compound  space group  system  theory  remark  mean high-frequency relative permittivity  directionally averaged long-wavelength refractive index
triclinic Mg₂BeHgZn₂TeS₅  P1, no. 1  -  DFT (r2SCAN)  -  5.631  2.373
monoclinic ordered K₁.₅Rb₀.₅GeAs₂  Cm, no. 8  +1% uniaxial strain along [100]  DFT (r2SCAN)  doubtful  6.023  2.454